Q: What does r²SCAN give for Al5InN2P4 (space group Pm)?
A: The E_mix (ref. In3NP2 and Al3NP2, both Pm) is 15.81 meV per atom.